monoclinic HfO₂ [P2₁/c, No. 14], Mo interstitial, charge -1, spin 1/2, about C1 symmetry, nucleus: Mo with 5 O at 2.12 to 2.36 Å and 3 Hf at 2.53 to 2.82 Å, part of the defect and with the most spin by HSE (remark: transition-metal guests' couplings missed their lab check; the orbital term is left out, and may be large) => isotropic ⁹⁵Mo hyperfine coupling a 70.8 MHz, axial ⁹⁵Mo hyperfine coupling b (A∥ = a + 2b) 26.2 MHz